## monoclinic HfO2, Hf(i) defect, charge -1, spin 1/2, about C1 symmetry, nucleus: Hf with 7 O at 2.03 to 2.27 Å, 5.09 Å from the atom with the most spin
PBEsol on HSE06 geometries results
remark: hardly checked against measurements for such a metal; the orbital term is left out, and may be large; the isotropic part lacks core polarization
A_iso(¹⁷⁷Hf): 10.5 MHz
¹⁷⁷Hf dipolar HFC A_dip (A∥ = A_iso + 2A_dip): -0.36 MHz